DFT results

| Formula | Space group | Case | Functional | Result | experiment |
|---|---|---|---|---|---|
| Ta2VTiHfC5 | Pm, No. 6 | (001) biaxial strain, ε = +2.4% | r²SCAN | electronic density of states near the Fermi level (within about 0.4 eV) 0.317 states/eV per atom; energy relative to the unstrained structure 22.12 meV/atom; average in-plane stress (σ<sub>xx</sub> + σ<sub>yy</sub>)/2 (tensile > 0) 13.18 GPa | - |
| tetragonal intermetallic Sc<sub>8</sub>Ru<sub>2</sub>LiZn | No. 139 | - | PBEsol | electronic density of states near the Fermi level (within about 0.4 eV) 1.090 states/eV per atom | - |
| trigonal strontium scandium titanium oxide (Sr<sub>3</sub>Sc<sub>2</sub>TiO<sub>9</sub>) | No. 164 | - | LDA | electronic density of states near the Fermi level (within about 0.4 eV) 0.678 states/eV per atom | - |
| AlB2-type manganese diboride | - | - | OFR2 | electronic density of states near the Fermi level (within about 0.4 eV) 0.209 states/eV per atom; highest spin moment of any atom 2.650 μB | ordered moment = 2.6 μB (for Mn, 77 K) |